Calculated properties

According to HSE06 ΔSCF on r2SCAN+rVV10 geometries, a surface Al atom (bonded to 3 O; level with the surface's top heavy atom; one of 7 alike) of clean (0001) face of Al₂O₃ in the alpha phase has an Al 2p3/2 core-level shift with respect to the substrate line of 0.43 eV. According to RPBE ΔSCF on r2SCAN+rVV10 geometries, a surface Al atom (bonded to 6 Ni and 2 Al, and to O of the adsorbate; 0.2 Å above the adsorbate-free surface's top heavy atom; one of 2 alike) beside intact adsorbed MoO2Cl2 on bare NiAl (110) substrate (coverage 1.08 × 10¹⁴ cm⁻²) (remark: its lab check passed, but had no case like this) has an Al 2p3/2 core-level shift with respect to the substrate line of 0.40 eV. According to PBEsol ΔSCF on r2SCAN+rVV10 geometries, an Al atom (bonded to 3 C, and to O of the surface) of intact adsorbed AlEt3 on amorphous SiO2 with 4.1 Si-CH3 per nm² (coverage 0.69 per nm²) (remark: not checked against measurements; one small patch, and a learned potential made the glass; at best metastable, as a reacted form is lower) has a ΔBE(Al 2p3/2) relative to Al bound to 3 C in TEAl vapor of -1.98 eV. At the PBEsol ΔSCF on r2SCAN+rVV10 geometries level, a surface Al atom (bonded to 3 N, and to P of the adsorbate; level with the adsorbate-free surface's top heavy atom) beside intact adsorbed PH3 on bare AlN(10-10) (coverage 1.08 per nm²) (remark: its lab check passed, but had no case like this) shows an Al 2p3/2 core-level shift with respect to the substrate line of 0.39 eV. According to PBEsol ΔSCF on r2SCAN+rVV10 geometries, a surface Al atom (bonded to 6 Ru and 3 Al, and to F of the adsorbate; level with the adsorbate-free surface's top heavy atom) beside reacted HF (split into F (on Al and Ru) and H (on Ru)) on bare RuAl (110) substrate (coverage 1.00 × 10¹⁴ cm⁻²) (remark: its lab check passed, but had no case like this; other products may be lower) has an Al 2p3/2 core-level shift with respect to the substrate line of 0.93 eV. At the RPBE ΔSCF on r2SCAN+rVV10 geometries level, an Al atom (in C2H6Al; bonded to H and 2 C, and to 2 Ni of the surface) of reacted AlMe3 (split into C2H6Al (on Ni and Si) and CH3 (on Si)) on bare Pnma-NiSi(010) (shortest cell edge along b) (coverage 0.89 × 10¹⁴ cm⁻²) (remark: not checked against measurements; the thin slab distorts; the surface is metastable, as it has a lower form; other products may be lower) shows a core-level Al 2p3/2 binding-energy shift (relative to Al bonded to 3 C in gaseous AlMe3, after adding the adsorbate-free surface's work function) of -2.36 eV. According to r2SCAN ΔSCF on r2SCAN+rVV10 geometries, an Al atom (bonded to 3 C, and to O of the surface) of intact adsorbed AlEt3 on Mo(110) with half a monolayer of O adsorbed at three-fold hollows in a (2×1) pattern (coverage 0.89 × 10¹⁴ cm⁻²) (remark: not checked against measurements; at best metastable, as a reacted form is lower) has a core-level Al 2p3/2 binding-energy shift (relative to Al bonded to 3 C in gaseous AlEt3, after adding the adsorbate-free surface's work function) of -1.27 eV, an initial-state part of the Al 2p3/2 shift (relative to Al bonded to 3 C in gaseous AlEt3, after adding the adsorbate-free surface's work function) of 1.07 eV and a final-state (screening) part of the Al 2p3/2 shift (relative to Al bonded to 3 C in gaseous AlEt3, after adding the adsorbate-free surface's work function) of -2.34 eV. According to PBEsol ΔSCF on r2SCAN+rVV10 geometries, an Al atom (bonded to 2 C and Cl, and to O of the surface) of intact adsorbed AlMe2Cl on TiN(111) with a mixed O/OH termination (O:OH = 2:1) filling all sites of the next N layer (coverage 1.08 × 10¹⁴ cm⁻²) (remark: not checked against measurements; an idealized termination) has a ΔBE(Al 2p3/2) vs. Al bonded to 2 C and Cl in AlMe2Cl(g) (adsorbate-free surface work function added) of -3.38 eV.